Relaxed structures from a DFT study of the aqueous equilibrium [Mn(C2H3O2)(H2O)4]⁺ + C2H3O2⁻ ⇌ [Mn(C2H3O2)2(H2O)3] + H2O; ligand, in any protonation state: acetate

They can include metastable forms and fragments. Learned potentials proposed many of the starting structures.

A dissolved species (4 C, 14 H, 1 Mn and 8 O atoms, sextet), relaxed in B3LYP-D4 in a continuum of water:
27
pbc="F F F"
Mn 0.075 0.15 -0.606
O -1.314 -1.174 0.365
C -1.341 -2.443 0.25
C -2.415 -3.191 1.008
O -0.537 -3.084 -0.486
H -3.335 -3.176 0.399
H -2.637 -2.698 1.964
H -2.13 -4.239 1.173
O 0.349 1.433 1.063
C 1.096 2.457 1.217
C 1.03 3.152 2.56
O 1.865 2.902 0.323
H 1.31 2.438 3.351
H 1.694 4.024 2.599
H -0.007 3.466 2.759
O 1.662 -1.391 -0.012
O -0.25 -1.156 -2.45
O 1.604 1.309 -1.743
O -1.567 1.475 -1.383
H 2.436 -1.434 -0.596
H 1.158 -2.218 -0.18
H 0.503 -1.213 -3.058
H -0.296 -2.029 -1.994
H 2.426 0.834 -1.938
H 1.83 1.981 -1.028
H -1.45 2.425 -1.223
H -1.759 1.398 -2.332

A dissolved species (4 C, 12 H, 1 Mn and 7 O atoms, sextet), relaxed in B3LYP-D4 in a continuum of water:
24
pbc="F F F"
Mn -0.197 0.337 0.362
O -1.682 -1.271 -0.226
C -2.429 -0.974 0.758
C -3.725 -1.707 0.983
O -2.09 -0.034 1.545
H -4.551 -1.063 0.637
H -3.878 -1.894 2.056
H -3.755 -2.65 0.422
O 1.22 0.231 -1.197
C 2.363 -0.339 -1.255
C 3.146 -0.157 -2.537
O 2.851 -1.021 -0.316
H 2.534 -0.487 -3.391
H 4.09 -0.715 -2.518
H 3.355 0.915 -2.682
O -1.293 1.89 -0.834
O 1.046 -1.04 1.584
O 0.555 2.006 1.634
H -1.988 2.384 -0.369
H -0.751 2.563 -1.275
H 1.375 -0.691 2.427
H 1.841 -1.103 0.971
H 1.464 1.923 1.968
H 0.502 2.897 1.251

A dissolved species (4 C, 10 H, 1 Mn and 6 O atoms, sextet), relaxed in B3LYP-D4 in a continuum of water:
21
pbc="F F F"
Mn -0.325 0.295 0.459
O -0.534 -1.777 -0.399
C 0.181 -2.25 0.539
C 0.529 -3.714 0.569
O 0.63 -1.468 1.438
H 0.638 -4.068 1.603
H 1.501 -3.842 0.063
H -0.22 -4.31 0.032
O -0.719 1.675 -1.238
C 0.515 1.709 -1.555
C 0.963 2.496 -2.757
O 1.353 1.05 -0.866
H 0.903 1.836 -3.639
H 0.303 3.356 -2.931
H 2.005 2.824 -2.646
O 0.224 1.692 2.074
O -2.416 0.232 1.154
H -2.798 -0.649 1.302
H -0.146 1.525 2.956
H -2.648 0.753 1.941
H 0.061 2.634 1.901

A dissolved species (4 C, 14 H, 1 Mn and 8 O atoms, sextet), relaxed in B3LYP-D4 in a continuum of water:
27
pbc="F F F"
Mn -0.53 -0.464 -0.182
O -1.474 2.669 -1.134
C -0.504 2.201 -1.786
C 0.151 3.042 -2.861
O -0.013 1.038 -1.59
H -0.414 3.964 -3.053
H 1.17 3.304 -2.533
H 0.246 2.458 -3.788
O 1.53 -2.055 1.842
C 1.567 -0.808 2.047
C 2.445 -0.258 3.15
O 0.87 0.026 1.381
H 2.896 0.697 2.847
H 1.807 -0.061 4.028
H 3.223 -0.976 3.438
O -2.139 0.846 0.629
O -1.192 -2.162 1.206
O 1.07 -1.916 -0.899
O -1.948 -1.372 -1.677
H -2.382 -0.74 -2.273
H 1.386 -2.235 -0.023
H -1.549 -2.954 0.773
H -1.995 1.151 1.538
H -0.312 -2.426 1.556
H -2.668 -1.912 -1.312
H 0.74 -2.701 -1.363
H -1.982 1.644 0.036

A dissolved species (4 C, 10 H, 1 Mn and 6 O atoms, sextet), relaxed in B3LYP-D4 in a continuum of water:
21
pbc="F F F"
Mn -0.367 0.299 0.526
O -0.502 -1.773 -0.368
C 0.214 -2.232 0.576
C 0.612 -3.683 0.598
O 0.622 -1.445 1.491
H 0.702 -4.045 1.632
H 1.602 -3.773 0.121
H -0.1 -4.299 0.033
O -0.8 1.608 -1.217
C 0.436 1.69 -1.517
C 0.862 2.457 -2.74
O 1.294 1.095 -0.794
H 0.729 1.802 -3.617
H 0.227 3.342 -2.884
H 1.919 2.747 -2.679
O 0.076 1.635 2.225
O -2.46 0.341 1.22
H -3.103 -0.145 0.678
H -0.356 2.505 2.208
H -2.625 0.054 2.133
H 1.018 1.82 2.375

A dissolved species (4 C, 10 H, 1 Mn and 6 O atoms, sextet), relaxed in B3LYP-D4 in a continuum of water:
21
pbc="F F F"
Mn -0.39 0.252 0.477
O -0.531 -1.832 -0.374
C 0.231 -2.267 0.546
C 0.647 -3.712 0.575
O 0.667 -1.46 1.429
H 0.775 -4.06 1.609
H 1.624 -3.796 0.068
H -0.075 -4.344 0.041
O -0.788 1.542 -1.287
C 0.455 1.655 -1.542
C 0.915 2.511 -2.691
O 1.3 1.066 -0.799
H 0.167 2.524 -3.495
H 1.034 3.543 -2.32
H 1.886 2.17 -3.072
O -0.028 1.719 2.087
O -2.459 0.155 1.227
H -2.918 -0.695 1.124
H -0.708 2.4 2.216
H -2.616 0.425 2.147
H 0.813 2.203 2.031

A dissolved species with 12 outer waters (4 C, 38 H, 1 Mn and 20 O atoms, sextet), relaxed in B3LYP-D4 in a continuum of water:
63
pbc="F F F"
Mn -1.404 -0.095 0.285
O -2.655 -1.622 1.164
C -2.56 -2.873 0.974
C -3.47 -3.798 1.75
O -1.73 -3.383 0.159
H -4.049 -4.415 1.045
H -4.152 -3.241 2.404
H -2.856 -4.484 2.353
O -1.09 0.911 2.167
C -0.405 1.934 2.455
C -0.419 2.45 3.873
O 0.322 2.548 1.607
H 0.581 2.297 4.309
H -0.611 3.534 3.872
H -1.167 1.933 4.488
O 0.376 -1.514 0.613
O -1.65 -1.314 -1.653
O 0.083 1.267 -0.691
O -3.077 1.218 -0.248
H 0.978 -1.362 -0.161
H -0.045 -2.386 0.472
H -0.955 -1.244 -2.351
H -1.602 -2.217 -1.263
H 0.886 0.735 -0.91
H 0.297 1.842 0.097
H -2.828 2.15 -0.488
H -3.539 0.853 -1.04
O 2.978 1.734 2.006
H 2.092 2.127 1.857
H 2.793 0.772 2.15
O 4.577 -0.43 -1.169
H 5.233 -0.523 -1.876
H 4.646 0.51 -0.843
O 4.628 -2.049 1.063
H 4.66 -1.525 0.227
H 4.468 -2.962 0.781
O -0.686 4.942 0.747
H 0.012 5.462 0.319
H -0.23 4.145 1.107
O 2.469 -0.938 2.404
H 1.683 -1.182 1.87
H 3.223 -1.383 1.949
O -2.424 3.745 -1.01
H -1.782 4.201 -0.409
H -1.934 3.596 -1.833
O -0.988 1.755 -3.167
H -1.924 1.509 -3.103
H -0.652 1.689 -2.241
O -4.039 -0.193 -2.402
H -3.205 -0.705 -2.275
H -3.953 0.221 -3.274
O 4.588 2.053 -0.137
H 3.97 1.96 0.64
H 4.155 2.684 -0.731
O 1.876 -0.643 -1.426
H 2.86 -0.607 -1.478
H 1.508 -0.751 -2.328
O -1.545 -6.081 -0.139
H -1.613 -5.098 -0.032
H -0.848 -6.209 -0.798
O 0.19 -0.699 -3.596
H -0.197 0.21 -3.641
H 0.152 -1.06 -4.495

A dissolved species with 12 outer waters (4 C, 36 H, 1 Mn and 19 O atoms, sextet), relaxed in B3LYP-D4 in a continuum of water:
60
pbc="F F F"
Mn 0.498 0.296 -0.737
O -0.758 -1.666 -1.12
C -1.439 -1.421 -0.086
C -2.482 -2.376 0.419
O -1.218 -0.339 0.563
H -3.419 -1.833 0.61
H -2.138 -2.786 1.382
H -2.653 -3.197 -0.287
O 1.834 0.183 -2.406
C 2.863 -0.545 -2.616
C 3.51 -0.439 -3.976
O 3.348 -1.317 -1.746
H 2.746 -0.525 -4.763
H 4.285 -1.204 -4.113
H 3.966 0.56 -4.071
O -0.881 1.522 -1.906
O 1.877 -1.041 0.441
O 1.334 1.954 0.386
H -1.437 2.176 -1.408
H -0.415 1.998 -2.63
H 2.263 -0.548 1.197
H 2.581 -1.188 -0.25
H 1.651 1.664 1.272
H 0.812 2.79 0.517
O -0.397 -0.315 3.195
H -0.4 -1.267 3.467
H -0.716 -0.337 2.263
O -2.372 3.167 -0.358
H -3.118 3.686 -0.74
H -2.759 2.559 0.326
O -2.235 1.531 4.067
H -1.749 2.344 4.27
H -1.539 0.858 3.866
O 0.867 2.241 -3.915
H 1.41 3.027 -3.755
H 1.355 1.5 -3.479
O 1.056 -3.513 1.405
H 1.358 -2.626 1.102
H 0.685 -3.915 0.586
O 2.816 -4.026 -2.151
H 3.076 -3.089 -2.008
H 3.433 -4.539 -1.607
O -4.407 4.669 -1.484
H -4.834 4.188 -2.211
H -5.128 4.851 -0.86
O 0.214 -4.284 -1.154
H -0.181 -3.392 -1.271
H 1.118 -4.21 -1.539
O -3.224 1.336 1.452
H -2.946 1.513 2.38
H -2.579 0.658 1.146
O -0.098 4.223 0.629
H -0.238 4.498 1.548
H -0.988 3.926 0.306
O -0.405 -3.021 3.631
H 0.123 -3.347 4.375
H 0.11 -3.269 2.818
O 2.095 0.597 2.638
H 1.223 0.266 2.981
H 2.646 0.791 3.41
